## tetragonal MoGe2, Hf dopant on a Mo site, substituted fraction x = 1/16
PET-OMat-S (machine-learned potential) results
substitution energy: -0.40 eV

## tetragonal Zn4FeSc5 (P4/mmm), (110)-oriented surface, 4.6 Å thin film
r²SCAN results
surface energy: 1.44 J/m²

## tetragonal Ag2SrGeSi (I4mm), (100)-oriented surface, 6.6 Å thin film
HISS results
density of states within about 0.2 eV of the Fermi level: 0.253 states/eV per atom

## monoclinic Sn2TaS4Se2 (Cm)
rVV10 results
remark: without LO-TO splitting
top optical phonon: 314 cm⁻¹